Simulation summary

amorphous HfO2 bearing 6.7 fluorine atoms per square nanometer, tricarbonyl(2,3-dimethylbutadiene)ruthenium adsorbed, in-plane cell area 1.19 nm² | transition-state theory on optB88-vdW//r2SCAN+rVV10 (remark: not checked against measurements; one patch of a glass that a learned potential made; the slab has a lower form) | Arrhenius activation energy Ea,des for desorption of the intact molecule, T = 250 °C 1.10 eV | decadic logarithm of the molecular desorption rate constant in s⁻¹ at 150 °C 5.7 | decadic logarithm of the molecular desorption rate constant in s⁻¹ at 250 °C 8.3 | decadic logarithm of the molecular desorption rate constant in s⁻¹ at 350 °C 10.0 | decadic logarithm of the molecular desorption rate constant in s⁻¹ at 450 °C 11.2
(101) face of α-cristobalite (SiO2) bearing 4.9 single silanol groups per square nanometer, bis(ethylbenzene)molybdenum adsorbed, in-plane cell area 1.63 nm² | transition-state theory on rev-vdW-DF2//r2SCAN+rVV10 (remark: not checked against measurements) | Arrhenius activation energy Ea,des for desorption of the intact molecule, T = 250 °C 0.74 eV | decadic logarithm of the molecular desorption rate constant in s⁻¹ at 150 °C 9.1 | decadic logarithm of the molecular desorption rate constant in s⁻¹ at 250 °C 10.8 | decadic logarithm of the molecular desorption rate constant in s⁻¹ at 350 °C 12.0 | decadic logarithm of the molecular desorption rate constant in s⁻¹ at 450 °C 12.7